First-principles data

Crystal  System  Method  Remark  Result
hydroxylated monoclinic ZrO2(-111), with 4.5 bridging OH per nm², carrying the product of Mo(C6H6)2 → Mo(C6H6)* + C6H6  reaction Mo(C6H6)* + H2 → MoH(C6H6·H)*, 1.33 nm² cell  HSE06-D3(BJ)//r2SCAN+rVV10  not checked against measurements; the precursor's own reaction is doubtful  reaction energy to the adsorbed products, relative to the separated reactants -0.52 eV
amorphous HfO2 with 6.7 OH per nm²  reaction O-H* + Hf(NMe2)4 → O-Hf(NMe2)3* + HNMe2 (Hf(NMe2)4 = tetrakis(dimethylamido)hafnium) at a full inhibitor layer of (3-aminopropyl)triethoxysilane (bound by APTES + H* → SiC7H18NO2* + C2H6O; 1.7 per nm²), 1.19 nm² cell  rev-vdW-DF2//r2SCAN+rVV10  not checked against measurements; one patch of a glass that a learned potential made  reaction energy to the adsorbed products, relative to the separated reactants 0.30 eV
OH-terminated wz-CoO(0001), 5.7 bridge-bonded OH per nm², a model for cobalt's native oxide  reaction RuCpEt(CO)2 → C9H9O2Ru* + H* (by C-H scission; RuCpEt(CO)2 = dicarbonyl(cyclopentadienyl)(ethyl)ruthenium), in-plane cell area 1.40 nm²  rev-vdW-DF2//r2SCAN+rVV10  not checked against measurements; this method nearly closes the oxide's gap  reaction energy to the adsorbed products, relative to the separated reactants -0.38 eV
Mo (110), bare  reaction InCp → C5H4In* + H* (by C-H scission; InCp = (cyclopentadienyl)indium) at a full inhibitor layer of (dimethylamino)trimethylsilane (bound by SiMe3(NMe2) → SiC5H14N* + ½ H2; 2.0 per nm²), in-plane cell area 1.54 nm²  rev-vdW-DF2//r2SCAN+rVV10  not checked against measurements; the inhibitors move aside, over an unknown barrier  reaction energy to the adsorbed products, relative to the separated reactants -1.61 eV
a-Al2O3 surface covered with fluorine at 7.2 atoms/nm²  reaction Hf(OtBu)4 → Hf(OtBu)3* + OtBu* (Hf(OtBu)4 = tetrakis(tert-butoxo)hafnium), in-plane cell area 2.22 nm²  ωB97M-V//r2SCAN+rVV10  not checked against measurements; one patch of a glass that a learned potential made; the slab has a lower form  reaction energy to the adsorbed products, relative to the separated reactants -4.13 eV
OH/H-terminated Si(100)-(2×1) (one of each per dimer, all OH on the same side of the dimer row)  reaction Si-H* + Hf(NEtMe)4 → Si-Hf(NEtMe)3* + HNEtMe (Hf(NEtMe)4 = tetrakis(ethylmethylamido)hafnium), in-plane cell area 1.18 nm²  optB88-vdW//r2SCAN+rVV10  not checked against measurements  reaction energy to the adsorbed products, relative to the separated reactants -0.74 eV; reaction energy to the fully separated products, referenced to the separated reactants -0.33 eV; desorption energy of the gaseous by-product 0.41 eV
clean TiN(100)  reaction TiI4 → TiI3* + I* at a full inhibitor layer of aniline (bound by aniline → C6H6N* + ½ H2; 4.5 per nm²), in-plane cell area 1.78 nm²  optB88-vdW//r2SCAN+rVV10  not checked against measurements  reaction energy to the adsorbed products, relative to the separated reactants 0.58 eV
bare cubic TaN(100), distorted  reaction C4H12NSi* → CH3* + C3H9NSi* at a full inhibitor layer of bis(dimethylamino)dimethylsilane (bound by SiMe2(NMe2)2 → SiC4H12N* + C2H6N*; 1.3 per nm²), 1.54 nm² cell  r2SCAN+rVV10  this method missed its lab check on layers' densities and losses; a structure isn't fully relaxed; its electronic state is in doubt; the ideal slab's distortion is peculiar to this cell; the products may lie far above their lowest places  reaction energy with products adsorbed 0.35 eV